Calculated properties

| Compound | Symmetry | System | Functional | Mean radial displacement of the defect's first coordination shell (positive outward) [Å] | Maximum atomic displacement in the host lattice [Å] |
|---|---|---|---|---|---|
| Pd3Ni7 | No. 12 | neutral Pd monovacancy (V_Pd) (next to 10 Ni and 2 Pd), calculated in a cell of 30 atoms | DFT (PBEsol) | -0.065 | 0.132 |
| ordered TiVGe0.5Si0.5 | No. 99 | neutral Ge monovacancy (v_Ge), calculated in a cell of 24 atoms | r2SCAN meta-GGA | -0.024 | 0.034 |
| VMoC | No. 156 | neutral vanadium monovacancy (v_V), calculated in a cell of 27 atoms | r2SCAN meta-GGA | 0.036 | 0.066 |
| Co3Sn7 | No. 229 | neutral Co monovacancy (V_Co), calculated in a cell of 40 atoms | r2SCAN meta-GGA | 0.018 | 0.030 |